ordered In0.5Ga0.5S, nanosheet, two layers, parallel, S over a hollow / r²SCAN+D3(BJ) (remark: doubtful) / electron affinity χ 4.03 eV
molybdenum disulphide, nanosheet / HSE06 / electron affinity χ 4.01 eV
cobalt(II) chloride, nanosheet, two layers, parallel, Cl over a deeper Cl / rev-vdW-DF2 / electron affinity χ 6.28 eV
molybdenum ditelluride, nanosheet / PBE / electron affinity χ 3.70 eV